Computed values

With r2SCAN, we obtain for KCoS2 (space group C2/c) a magnetic moment of 0.2 μB/atom. Calculations on Ra2MnO4 (space group Fmm2) with HSE06 yield a magnetic moment of 0.4 μB/atom. Calculations on Co$_{2}$WCl$_{7}$ (space group No. 13) with r²SCAN+U+rVV10 yield a magnetic moment of 0.6 μB/atom. Calculations on BaFeSi$_{2}$O$_{6}$ (space group No. 2) with r²SCAN+U yield a magnetic moment of 0.0 μB/atom. Calculations on monoclinic Bi$_{4}$Ti$_{3}$O$_{12}$ with r2SCAN yield a magnetic moment of 0.0 μB/atom. With r²SCAN+D4, we obtain for Au3IBr (space group Cmcm) a magnetic moment of 0.0 μB/atom. With r²SCAN+U, we obtain for Gd$_{2}$CrO$_{4}$ (space group No. 64) a magnetic moment of 0.0 μB/atom. Calculations on LiBF4 (space group P1) with PBE0 yield a magnetic moment of 0.0 μB/atom. Calculations on Sr$_{2}$CuO$_{2}$Br$_{2}$ (space group No. 139) with r²SCAN+rVV10 yield a magnetic moment of 0.0 μB/atom. With PBE, we obtain for TlAlI4 (space group I-42m) a magnetic moment of 0.0 μB/atom. With r2SCAN, we obtain for cubic Li$_{3}$Bi a magnetic moment of 0.0 μB/atom. Calculations on Rb2Ni3Se4 (space group Fddd) with r²SCAN+rVV10 yield a magnetic moment of 0.0 μB/atom. Calculations on Cd2SeS (space group Pmc21) with HSE06 yield a magnetic moment of 0.0 μB/atom. With r2SCAN, we obtain for LaReO$_{2}$N (space group No. 62) a magnetic moment of 0.0 μB/atom. Calculations on RbCuSe (space group No. 194) with PBE yield a magnetic moment of 0.0 μB/atom. With r2SCAN, we obtain for BaSnF4 (space group P4/mmm) a magnetic moment of 0.0 μB/atom.